Computed values

LiAlBr4 in I-4, No. 82 was studied in r²SCAN, where its mass density equals 3.05 g/cc, its formation energy with respect to competing phases equals -46 meV per atom and its cohesion energy equals 3.21 eV per atom.
Os2BeAl in Fm-3m, No. 225 was studied in r²SCAN, where its mass density equals 14.04 g/cc, its formation energy with respect to competing phases equals 250 meV per atom, its cohesion energy equals 6.04 eV per atom and its DOS at EF equals 0.72 per eV per atom.